Computed values

| formula | space group | system | theory | remark | result |
|---|---|---|---|---|---|
| Ta5N6 | P63/mcm | interstitial Sc atom | RPBE on r2SCAN geometries | not checked against measurements | E_sol(Sc) vs. bulk Sc -0.92 eV |
| Ta2N | P-31m | interstitial Sb atom | RPBE on r2SCAN geometries | not checked against measurements | E_sol(Sb) vs. bulk Sb 8.80 eV |
| Ta | P42/mnm | interstitial Rh atom | optB86b-vdW on r2SCAN geometries | not checked against measurements | E_sol(Rh) vs. bulk Rh 1.71 eV |
| ZrC | Fm-3m | O trapped at a vacancy of Zr, O next to 5 Zr, host C displaced off the lattice sites, including the vacancy's formation, O taken from H2O with release of H2, removed Zr referred to the pure element | RPBE on rescaled r2SCAN geometries | not checked against measurements | solution energy without ZPE correction 4.63 eV; E_sol incl. r2SCAN ZPE 4.41 eV |
| IrSi | Pnma | Si-site Pt, rich limits set by the pure elements or spontaneous vacancies, ignoring other compounds | optB86b-vdW on r2SCAN geometries | not checked against measurements | Pt impurity formation energy in the Ir-rich limit, referenced to bulk Pt 1.53 eV; Pt impurity formation energy in the Si-rich limit, referenced to bulk Pt 2.83 eV |
| WSi2 | I4/mmm | W-site Ir | PBEsol on r2SCAN geometries | not checked against measurements; may not be converged with the cell's size | solution energy of Ir relative to bulk Ir and bulk W 1.22 eV |
| RuTi | Pm-3m | Ru-site Re, rich limits set by the pure elements or spontaneous vacancies, ignoring other compounds | r2SCAN meta-GGA | not checked against measurements | Re impurity formation energy in the Ru-rich limit, referenced to bulk Re 0.50 eV; Re impurity formation energy in the Ti-rich limit, referenced to bulk Re -1.20 eV |
| RuAl | Pm-3m | Al-site Zr | RPBE on r2SCAN geometries | not checked against measurements | solution energy of Zr relative to bulk Zr and bulk Al -0.03 eV |
| rhodium interstitial in amorphous hydrogenated silicon, 10 at.% hydrogen | - | charge +1, Fermi level at mid-gap, mean over cells' lowest sites | PBEsol on r2SCAN geometries | not checked against measurements; a learned potential made the glass; the glass settled further in some cells | incorporation energy with respect to bulk Rh -1.45 eV; formation energy with μ_Rh set to the energy of an isolated Rh atom -8.13 eV |
| Rh interstitial in a-Al3O3N | - | charge +3, Fermi level at mid-gap, mean over cells' lowest sites | PBEsol on r2SCAN geometries | not checked against measurements; a learned potential made the glass; the glass settled further in some cells | incorporation energy with respect to bulk Rh 4.99 eV; formation energy with μ_Rh set to the energy of an isolated Rh atom -1.68 eV |
| TiAl3 | I4/mmm | Al-site Os, the lowest of the inequivalent sites | RPBE on r2SCAN geometries | not checked against measurements | solution energy of Os relative to bulk Os and bulk Al 0.48 eV |
| NbC | Fm-3m | Nb-site Cd | r2SCAN meta-GGA | not checked against measurements | solution energy of Cd relative to bulk Cd and bulk Nb 5.29 eV |
| TiTaN2 | I41/amd | N-site Sn, an ordered alloy | PBEsol on r2SCAN geometries | not checked against measurements | Sn impurity formation energy, referenced to bulk Sn and N2 10.95 eV |
| an extra Mg atom in amorphous ZrO2 | - | charge +2, Fermi level at mid-gap, mean over cells' lowest sites | r2SCAN meta-GGA | not checked against measurements; a learned potential made the glass | incorporation energy with respect to bulk Mg -4.07 eV; formation energy with μ_Mg set to the energy of an isolated Mg atom -5.78 eV |
| MoSi2 | I4/mmm | Y on Mo's site | PBEsol on r2SCAN geometries | not checked against measurements; may not be converged with the cell's size | solution energy of Y relative to bulk Y and bulk Mo 3.37 eV |
| Au interstitial in a-Si2N2O | - | charge -1, Fermi level at mid-gap, mean over cells' lowest sites | r2SCAN+rVV10 on r2SCAN geometries | not checked against measurements; a learned potential made the glass | incorporation energy with respect to bulk Au 1.55 eV; formation energy with μ_Au set to the energy of an isolated Au atom -2.27 eV |
| NiSi2 | Fm-3m | Ni-site W, rich limits set by the pure elements or spontaneous vacancies, ignoring other compounds | r2SCAN meta-GGA | not checked against measurements | W impurity formation energy in the Ni-rich limit, referenced to bulk W 1.38 eV; W impurity formation energy in the Si-rich limit, referenced to bulk W 1.05 eV |
| NbAl3 | I4/mmm | Mo on Nb's site | r2SCAN meta-GGA | not checked against measurements | solution energy of Mo relative to bulk Mo and bulk Nb 0.43 eV |
| Ag | Fm-3m | substitutional Al dopant | RPBE on r2SCAN geometries | not checked against measurements | E_sol(Al) vs. bulk Al -0.05 eV |
| Ta4N5 | I4/m | N-site Os, the lowest of the inequivalent sites, rich limits set by the pure elements or spontaneous vacancies, ignoring other compounds | r2SCAN meta-GGA | not checked against measurements | Os impurity formation energy in the Ta-rich limit, referenced to bulk Os 2.98 eV; Os impurity formation energy in the N-rich limit, referenced to bulk Os 4.54 eV |
| PtAl2 | Fm-3m | Al-site K, rich limits set by the pure elements or spontaneous vacancies, ignoring other compounds | r2SCAN meta-GGA | not checked against measurements | K impurity formation energy in the Pt-rich limit, referenced to bulk K 2.39 eV; K impurity formation energy in the Al-rich limit, referenced to bulk K 3.84 eV |
| Co interstitial in a-HfAl2O5 | - | charge +2, Fermi level at mid-gap, mean over cells' lowest sites | r2SCAN meta-GGA | not checked against measurements; a learned potential made the glass | incorporation energy with respect to bulk Co 0.55 eV; formation energy with μ_Co set to the energy of an isolated Co atom -4.08 eV |
| Pd | Fm-3m | P trapped at a vacancy, P next to 8 Pd, including the vacancy's formation, P taken from PH3 with release of H2 | r2SCAN+rVV10 on rescaled r2SCAN geometries | not checked against measurements; run without spin, though r2SCAN would give the crystal moments | solution energy without ZPE correction -1.15 eV; E_sol incl. r2SCAN ZPE -1.36 eV |
| Os | P63/mmc | substitutional K dopant | PBEsol on r2SCAN geometries | not checked against measurements | E_sol(K) vs. bulk K 7.85 eV |